1. HCOOH on ruthenium(10-15) with a Me-amd precoverage of 2.4 per nm², 1.69 nm² cell, Me-amd: N,N'-dimethylacetamidinate: rev-vdW-DF2 shortest O-Ru distance (adsorbate O, surface Ru) 2.17 angstrom, maximum O–C bond distance in the adsorbate 1.31 angstrom, C-H bond length of the adsorbed species 1.10 angstrom, O-H bond length of the adsorbed species 1.03 angstrom